Calculated properties

We ran DFT-r2SCAN on BaSc4In5 (No. 123) and found that its Ba 5d projected DOS at the Fermi level (states/eV per Ba atom) is 0.66, its Sc 3d projected DOS at the Fermi level (states/eV per Sc atom) is 0.92, its In 5s projected DOS at the Fermi level (states/eV per In atom) is 0.054 and its In 5p projected DOS at the Fermi level (states/eV per In atom) is 0.26. We ran DFT-r2SCAN on Fe5Al3 (No. 229) and found that its electron occupation of the 3d subshell per iron atom is 6.8, its occupied Fe 3d band center relative to the Fermi level is -2.69 eV, its electron occupation of the 3p subshell per aluminum atom is 2.6 and its occupied Al 3p band center relative to the Fermi level is -4.07 eV. When YIr2Al3 (P6/mmm) is calculated with DFT-r2SCAN, the unscreened plasma energy of the conduction electrons is 4.88 eV, the minimum unscreened plasma energy over polarizations is 3.34 eV, the lowest plasmon frequency is 17.39 eV, the plasmonic FOM (−Re ε/Im ε) at 633 nm is 0.21, the total solar absorptance of an opaque surface is 43 % and the visible transmittance T_vis at a film thickness of 10 nm is 44 %. When Ba2Mg7 (No. 166) is calculated with DFT-r2SCAN, the E_form is -0.07 eV per atom. We ran DFT-r2SCAN on La2RhPt3As4 (No. 115) and found that its avg. Bader vol. (La) is 21.1 Å^3, its avg. Bader vol. (Rh) is 18.8 Å^3, its avg. Bader vol. (Pt) is 21.4 Å^3 and its avg. Bader vol. (As) is 17.5 Å^3. When CaNi4Zn8 (No. 139) is calculated with DFT-r2SCAN, the CIE L* is 79, the CIELAB a* is 1, the b* is -1 and the CIELAB chroma C* is 2. When PdAu2Al2 (No. 36) is calculated with DFT-r2SCAN, the ρλ figure of merit along the worst transport axis is 19.3 ×10⁻¹⁶ Ω m². We ran DFT-r2SCAN on RbS2AtO8 (No. 12) and found that its minimum S–O interatomic distance is 1.44 Å, its minimum At–O interatomic distance is 2.22 Å and its minimum Rb–O interatomic distance is 2.87 Å.